Computed values

compound & space group & case & method & remark & result \\
\hline
anatase TiO2 & I41/amd, No. 141 & Zn replacing Ti, spin-polarized, total moment 1 μB at charge state -1 and 0 μB at charge state -2 & r²SCAN & one charge is never the lowest (negative U); such energies were too low in their lab check & vertical transition energy for radiative electron capture, initial charge state -1 0.96 eV \\
ZrSi2 (zirconium silicide) & Cmcm, No. 63 & C49 phase (c < a < b setting), (010)[001] shear, remaining stress components relaxed to zero & r²SCAN & - & frequency of the softest non-translational phonon mode in a small supercell under 15.8% shear strain (negative values denote imaginary modes) 1.21 THz \\
gaseous SiMe2(iBu) & - & name: isobutyldimethylsilicon & G0W0@ωB97X-D3(BJ)//ωB97X-D3(BJ) & not checked against measurements & electron binding energy of occupied level 13, numbered downward from the highest with degenerate levels taken together 15.1 eV; electron binding energy of occupied level 14, numbered downward from the highest with degenerate levels taken together 15.5 eV; electron binding energy of occupied level 15, numbered downward from the highest with degenerate levels taken together 16.0 eV; electron binding energy of occupied level 16, numbered downward from the highest with degenerate levels taken together 18.7 eV; electron binding energy of occupied level 17, numbered downward from the highest with degenerate levels taken together 21.9 eV; electron binding energy of occupied level 18, numbered downward from the highest with degenerate levels taken together 22.2 eV \\
α-PbO2-type polymorph of TiO2 with 1 Y-for-Ti and 1 Cl-for-O substitutions in 16 f.u. & - & minimum-energy configuration among those examined, at zero applied stress & LDA & the same calculation in r2SCAN+rVV10 missed its lab check; the rutile cell can't hold a distortion that may lower it; the α-PbO2-type cell is partly reconstructed; these methods wrongly put other TiO2 phases below rutile; the α-PbO2-type cell's phonons weren't tested & ΔE vs. rutile -30.7 meV per formula unit \\
cubic Y2O3 & Ia-3, No. 206 & Bi replacing Y, Y sublattice position coordinated by 6 O atoms, mean separation 2.28 Å, total spin magnetization 0 μB (charge state -2), 1 μB (charge state -3), metastable state of the -3 defect & r²SCAN & one charge is never the lowest (negative U); one charge would lose its carrier to a band; from an extrapolated curve; such values missed their lab check & relaxation energy in charge state -3, from the equilibrium geometry of charge state -2 1.25 eV; Huang–Rhys factor in charge state -3, starting from the geometry of charge state -2 56 \\
cubic GaAs & - & N replacing As adjacent to Cu replacing Ga, charge -2, atom: Cu with 1 N at 2.10 Å and 3 As at 2.46 to 2.47 Å, part of the defect & r2SCAN ΔSCF & such values missed their lab check, which had only other elements; one k-point can split like atoms by about 0.3 eV & Cu 2p binding energy minus that of copper substituting for gallium in charge state -2 -0.27 eV; initial-state term of ΔE_B(Cu 2p) (reference: Cu on the Ga site, defect charge -2) -0.47 eV; final-state contribution to the Cu 2p core-level shift relative to Cu on the Ga site in charge state -2 0.20 eV \\
single Cu atom adsorbed on a pseudomorphic Pd bilayer on Mo(110) & - & - & transition-state theory on RPBE with r2SCAN+rVV10's prefactor & not checked against measurements; the adatom is partly embedded, or the surface buckles under it; probably depends on the cell's size; the added element's arrangement is assumed; the prefactor is assumed, and may be tenfold off & exchange rate per path with a surface atom at 25 °C 9.3e-05 s⁻¹; exchange rate per path with a surface atom at 100 °C 0.20 s⁻¹; exchange rate per path with a surface atom at 250 °C 1300 s⁻¹; exchange rate per path with a surface atom at 400 °C 160000 s⁻¹ \\
elementary step Al(CH3)2Cl* + * → Al(CH3)2* + Cl* on NiAl(100) with Al termination & - & - & harmonic transition-state theory on r2SCAN+rVV10//rev-vdW-DF2 & the same calculation in rev-vdW-DF2 missed its lab check on barriers; it probably has a faster way to split & lg(k_fwd/s⁻¹) at 200 °C 10.8; lg(k_fwd/s⁻¹) at 300 °C 11.2; lg(k_fwd/s⁻¹) at 400 °C 11.4; log10(k_rev/s⁻¹) at 300 °C, per site at unit coverages 8.8; log10 of the probability of reaction per surface impingement from the gas at 300 °C 0.0 \\
HBr/SiO2(0001) (α-quartz, 2.8 molecules nm⁻² adsorbed on the clean siloxane-bridged surface) & - & lateral cell area of 1.44 nm² & rev-vdW-DF2//r2SCAN+rVV10 & a rebuilt layer, which a real surface needn't reach & change in vacuum level on surface modification, aligned to the potential in the slab interior -0.35 eV \\
a Si dangling bond (backed by one Ge, one O and one Si) near the interface of HfO2/SiO2 on Si0.5Ge0.5(001) strained to Si & - & 0.7 Å into the Si0.5Ge0.5 from interface 1, the upper (001) face of Si0.5Ge0.5 against SiO2, total charge 0, reaction: among the atoms of Si• + H2S, a step that breaks Ge-Si, Hf-S and S-H and forms Si-H and Si-S & LC-ωPBE & one path at one site in one model; not checked against measurements & ΔE = E_final − E_initial 0.36 eV \\
amorphous HfO2 on single-layer MoS2 & - & O vacancy with added F (charge +1; 1.0 Å into the amorphous HfO2 from the interface; nearest its centre are F at 0.0 Å, Hf at 2.1 Å and Hf at 2.2 Å) in a stack & PBEsol on HSE06+D3(BJ) geometries & atoms' shifts narrowly missed their lab check; one small model of the interface & O 1s ΔBE due to the defect (initial state, single atom, r = 3.0 Å from the defect centre) 0.24 eV; O 1s ΔBE due to the defect (initial state, single atom, r = 3.1 Å from the defect centre) 0.23 eV; Hf 4f ΔBE due to the defect (initial state, single atom, r = 3.2 Å from the defect centre) 0.18 eV; mean initial-state S 2p core-level shift (CLS) in binding energy due to the defect for 2 atoms at 3.3 Å from its centre 0.11 eV; mean initial-state O 1s core-level shift (CLS) in binding energy due to the defect for 2 atoms at 3.4 Å from its centre 0.21 eV; defect-induced initial-state O 1s binding-energy shift for one atom 3.8 Å from the defect center (lower-valued of 2 site types at that distance) 0.29 eV \\
diamond-cubic Ge & Fd-3m & Re on Ge's site, in its lowest form at each charge & DD-r2SCAN & - & one third of the trace of the isotropic elastic dipole tensor, Tr(P)/3, in the -1 charge state with the Fermi energy at the valence-band edge (positive if the defect expands the lattice) -0.1 eV \\